Simulation summary

With HSE06 hybrid DFT, we obtain for the (110) surface of PdNi2Al3 (P4/mmm, #123) (10.3 Å thick film) a work function of 4.9 eV.
With r²SCAN+D3(BJ)-ATM, we obtain for SrIn2P2 (R-3m, #166) a hole eff. mass (directional harmonic avg.) of 0.152 m_e.